Simulation summary

Crystal  Symmetry  System  Theory  Remark  Result  measured
Ba3Ca2S6Sr  Cm  -  vdW-DF  -  V/N 30 Å^3/atom  -
CoFePt2  I-4m2  -  DFT-r2SCAN  not the ground state  DOS within ~0.2 eV of E_F 0.576 states/eV per atom; mean Fermi speed 3.718 10⁵ m/s; spin polarization near E_F -11.26 %; maximum site-projected spin moment 3.314 μB  -
Bi2Pd  Pa-3  -  DFT-PBEsol  without LO-TO splitting  highest Γ-point phonon frequency 162 cm⁻¹  -
IrNi4  I4/m  -  PBEsol+DMFT  -  maximum PM-phase persistent d-shell moment 0.192 μB; largest equal-time local magnetic moment of any d shell 1.056 μB; quasiparticle mass enhancement 1.591  -
CdMg2Se4Zn  Cm  -  EV93  -  CBM effective mass 0.20 m0  -
indium(III) antimonide-IV  Cmcm  +2.4% uniaxial deformation along [100]  DFT-HSE06  -  DOS within ~0.4 eV of E_F 0.311 states/eV per atom  -
GaIn2Pb3Sr2Zn2  C2  -  DFT-r2SCAN  -  calculated density 7.420 g cm⁻³; mean nearest-neighbor separation 2.852 angstrom; unit cell dimension a 6.911 angstrom; lattice parameter b 11.54 angstrom; unit cell dimension c 6.932 angstrom; angle between the a and c axes of the conventional cell 96.48 degrees  -
Al5As4In2P3  R3m  biaxially strained by -0.5% in the (0001) plane  DFT-PBEsol  -  frequency of the lowest Γ-point optical mode (negative values denote imaginary frequencies) 32.69 cm⁻¹  -
Ag2CdGeS2Se2  Fmm2  -  DFT-HSE06  -  enthalpy of formation -0.4 eV per atom  -
N2TiZn2Zr3  Pm  -  DFT-r2SCAN  -  mean interatomic distance between titanium and its 3 nearest neighbouring atoms 2.124 angstrom; mean interatomic distance between zirconium and its 3 nearest neighbouring atoms 2.264 angstrom  -
anatase titania  I41/amd  -  DFT-PBEsol  -  elastic stiffness constant C44 46.99 GPa; isotropic Poisson ratio (VRH) 0.362; polycrystalline longitudinal sound velocity 8.299 km/s; polycrystalline transverse sound velocity 3.855 km/s; elastic Debye temperature θ_D 575.5 K  TiO2 (phase not stated): Poisson's ratio = 0.28 (polycrystal, 298 K), longitudinal speed of sound = 9.26 km/s (298 K); TiO2 (rutile, P42/mnm): transverse speed of sound = 5.15 km/s (polycrystal); TiO2 (tetragonal): Debye temperature = 760 K (single crystal)
MgHgSe2  P-4m2  +3.6% biaxial strain in the (001) plane  DFT-PBEsol  -  frequency of the lowest Γ-point optical mode (negative values denote imaginary frequencies) 41.38 cm⁻¹; lattice thermal conductivity (κ_xx + κ_yy + κ_zz)/3 at room temperature 2.089 W/m·K; phonon thermal conductivity perpendicular to the c-axis at room temperature 2.413 W/m·K; lattice thermal conductivity parallel to c (300 K) 1.442 W/m·K; average κ_L at room temperature (isotopically pure) 2.107 W/m·K  -
AuGaS4Sn  I-4  -  DFT-r2SCAN  without LO-TO splitting  highest Γ-point phonon frequency 352 cm⁻¹  -
Ag2Cs2Te4Ti  C222  -  DFT-PBEsol  -  theoretical bandgap energy 0.9 eV  -
Sn3GeS8  C2  -  DFT-r2SCAN  -  mean interatomic distance between germanium and its 4 nearest neighbouring atoms 2.224 angstrom; mean interatomic distance between tin and its 4 nearest neighbouring atoms 2.413 angstrom  -
Cs2Pd3Se4  Fmmm  -  DFT-HSE06  -  V/N 30 Å^3/atom  -
Cu2GaScSe4  I-42m  -  MACE-MPA-0+D3(BJ) (machine-learned potential)  -  enthalpy of formation -0.7 eV per atom  -
FrHPt  Cmcm  -  BEEF-vdW  -  enthalpy of formation -0.2 eV per atom  -
Nb5Pd  Cmmm  -  DFT-r2SCAN  -  maximum first-shell bond length around niobium 3.319 angstrom  -
stannite CdCu2SiTe4  I-42m  biaxially strained by +3% in the (110) plane  DFT-PBEsol  doubtful: the gap is so narrow that the bands may be crossed or inverted  theoretical direct band gap 0.081 eV  -
Ba2LuO6W  C2/m  -  MS-B86bl  -  V/N 15 Å^3/atom  -
CdI2-type VI2  P-3m1  -3% uniaxial strain along [1-100]  HSE06+D3  -  unit cell dimension a 4.018 angstrom; unit cell dimension c 6.931 angstrom; calculated density 5.129 g cm⁻³; mean nearest-neighbor separation 2.825 angstrom; shortest V–X distance (X in the first shell) 2.825 angstrom; maximum first-shell bond length around vanadium 2.849 angstrom  unstrained VI2 (CdI2 type, P-3m1): a = 4.058, c = 6.753 Å; unstrained VI2 (hexagonal, P-3m1): density = 5000 kg/m³
AsScSr  P4/nmm  -  MACE-MPA-0 (machine-learned potential)  -  elastic stiffness constant C44 12.19 GPa; isotropic Poisson ratio (VRH) 0.210; polycrystalline longitudinal sound velocity 3.459 km/s; polycrystalline transverse sound velocity 2.095 km/s; elastic Debye temperature θ_D 223.2 K  -
Cl5CoFSn  P1  under an applied pressure of 2 GPa  DFT-HSE06  -  net spin moment 0.4 μB/atom  -
FrCs2TaO4  I-42m  -  HISS  -  theoretical direct band gap 5.385 eV  -
ZrAgGa2  P4/mmm  +1.5% biaxial strain in the (001) plane  DFT-HSE06  -  theoretical bandgap energy 0.0 eV  -
CsRb2LuI6  R3  -  DFT-r2SCAN  -  enthalpy of formation -1.8 eV per atom  -
B6Hf2Ti  P6/mmm  keeping the ScHf2B6 lattice  DFT-r2SCAN  -  electrical resistivity at 300 K 7 μΩ cm  -
Cd2S2TeZn  P3m1  -  CAM-B3LYP  -  theoretical direct band gap 3.050 eV  -
InSSiTe2  C2  -  DFT-r2SCAN  doubtful: it includes the strain energy of another functional's geometry  ΔE_mix vs. P-31m InSiTe3 and P-31m InSiS3 13.44 meV/atom  -
trigonal silver dicyanamide  -  uniaxially strained by +3% along [1-100], zero transverse strain  PBEsol+D3(BJ)  -  theoretical direct band gap 3.291 eV  -
AgSi3Sr  I4mm  -  DFT-r2SCAN  without LO-TO splitting  highest Γ-point phonon frequency 356 cm⁻¹  -